Calculated properties

hexagonal CoAl (No. 187), (11-20) face, 4.1 Å thick
functional: DFT (PBEsol)
mean nearest-neighbour distance: 2.356 Å
distance between the top and bottom atomic planes of the slab: 2.835 Å
shortest nearest-neighbor distance: 2.270 Å